First-principles data

LiAlBr₄ (lithium aluminum tetrabromide) (I-4) by r2SCAN + spin-orbit coupling => valence-band spin-splitting energy 0.00 meV, valence-band spin-splitting constant 0.10 eV Å, spin-orbit-induced spin splitting in the conduction band 0.00 meV